Calculated properties

formula  space group  functional  V/N [A^3/atom]
orthorhombic Zr2NbN3  Immm  MACE-MPA-0 (machine-learned potential)  11.8